1. Rb2K3US6 (space group C2/m): r²SCAN+rVV10 Fermi-level density of states 0.64 per eV per atom
2. RaCuP2O7 (space group P-1): r²SCAN+U copper 3d occupation number per atom 9.2, centroid of the occupied Cu 3d PDOS (E<sub>VBM</sub> = 0) -3.07 eV, phosphorus 3p occupation number per atom 1.1, centroid of the occupied P 3p PDOS (E<sub>VBM</sub> = 0) -5.22 eV, oxygen 2p occupation number per atom 5.1, centroid of the occupied O 2p PDOS (E<sub>VBM</sub> = 0) -2.87 eV
3. Y<sub>3</sub>Zn<sub>9</sub>Si<sub>2</sub> (space group Immm, No. 71): r²SCAN orbital-resolved DOS at E<sub>F</sub> for Y 4d (eV⁻¹ per Y atom) 0.80, orbital-resolved DOS at E<sub>F</sub> for Zn 3d (eV⁻¹ per Zn atom) 0.010, orbital-resolved DOS at E<sub>F</sub> for Si 3p (eV⁻¹ per Si atom) 0.17
4. Zr5Si3P (space group P63/mcm): r²SCAN nearest-neighbour bond length d(Zr–P) 2.57 Å, nearest-neighbour bond length d(Zr–Si) 2.77 Å, shortest Zr–Zr bond length 2.86 Å
5. Sc<sub>2</sub>Cu<sub>3</sub>Zn (space group P6<sub>3</sub>/mmc, No. 194): r²SCAN Fermi-level density of states 0.64 per eV per atom
6. Sr<sub>4</sub>N<sub>2</sub>HI (space group R-3m, No. 166): r²SCAN shifted to the HSE06 gap photon energy hν at the 1 per micron onset of direct absorption 2.92 eV, theoretical blueshift of the absorption onset from the bandgap 0.04 eV, photon energy hν at the 10 per micron onset of direct absorption 3.25 eV, direct contribution to the absorption coefficient at 589 nm 0.00 per μm, ideal solar cell efficiency for a 0.5 μm thick absorber with direct absorption only 5.5 %
7. SrCaMo<sub>2</sub>O<sub>8</sub> (space group I-4m2, No. 119): r²SCAN C<sub>11</sub> 138 GPa, C<sub>12</sub> 27.4 GPa, C<sub>13</sub> 41.6 GPa, C<sub>33</sub> 155 GPa, C<sub>44</sub> 24.9 GPa, C<sub>66</sub> 6.9 GPa
8. ZrAuSb2 (space group Amm2): r²SCAN antimony 5p occupation number per atom 3.5, occupied Sb 5p band center relative to the Fermi level -3.15 eV
9. C<sub>18</sub>H<sub>10</sub>Br<sub>2</sub>N<sub>2</sub>O<sub>2</sub>S (space group C2/c, No. 15): r²SCAN + spin-orbit coupling spin splitting ΔE<sub>VB</sub> 0.00 meV, spin-splitting parameter α of the valence band 0.00 eV Å, spin splitting Δ<sub>CB</sub> 0.00 meV, spin-splitting strength α in the conduction band 0.00 eV Å
10. RbBiBe<sub>2</sub>Cl<sub>8</sub> (space group R-3, No. 148): r²SCAN+rVV10 formation enthalpy -1.7 eV atom⁻¹
11. MgPd<sub>4</sub>P<sub>2</sub> (space group Cmmm, No. 65): r²SCAN palladium 4d occupation number per atom 9.3, occupied Pd 4d band center relative to the Fermi level -3.50 eV, phosphorus 3p occupation number per atom 3.6, occupied P 3p band center relative to the Fermi level -5.36 eV
12. CaMo<sub>2</sub>O<sub>2</sub>(PO<sub>4</sub>)<sub>2</sub> (space group C2/c, No. 15): r²SCAN+U formation enthalpy -2.5 eV atom⁻¹
13. Na6ZnS4 (space group P63mc): r²SCAN B/G 2.13, speed of longitudinal sound waves 4.88 km/s, speed of sound (transverse waves) 2.63 km/s, Debye-averaged speed of sound 2.93 km/s, Debye characteristic temperature 315 K, minimum phonon thermal conductivity 0.73 W m⁻¹ K⁻¹
14. Ti<sub>4</sub>InAlC<sub>2</sub> (space group P-6m2, No. 187): r²SCAN average Bader charge of Ti 1.46 e, average Bader charge of In -0.83 e, average Bader charge of Al -0.83 e, average Bader charge of C -2.10 e
15. Ni4CuGa3 (space group P4/mmm): r²SCAN unscreened plasma frequency 5.62 eV, root-mean-square Fermi velocity 4.84 ×10⁵ m/s, ρ<sub>0λ</sub> product 9.27 ×10⁻¹⁶ Ω m², min. plasma freq. 5.16 eV, largest intraband plasma frequency 6.43 eV, resistivity–mean free path product along the best axis 8.49 ×10⁻¹⁶ Ω m²
16. ZrTi<sub>7</sub>Ni<sub>5</sub> (space group Imm2, No. 44): r²SCAN formation enthalpy -0.3 eV atom⁻¹